When monoclinic PtPdSr$_{2}$H$_{8}$ [C2/m] is calculated with DFT (r2SCAN), the mean distance from the Sr site to its 12 nearest neighbours is 2.708 Å.